Simulation summary

Crystal & Case & Method & Bader charge of the Pt atom in charge state +6 [e] & Bader charge of the Pt atom in charge state +5 [e] & Bader charge of the Pt atom in charge state +4 [e] & Bader charge of the Pt atom in charge state +2 [e] & Bader charge of the Pt atom in charge state +1 [e] & Bader charge of the Pt atom in charge state -1 [e] \\
\hline
hexagonal La2O3 & substitutional platinum impurity at the lanthanum site (Pt_{La}) & DFT (r2SCAN) & 2.01 & 1.91 & 1.74 & 1.73 & 1.49 & 0.74 \\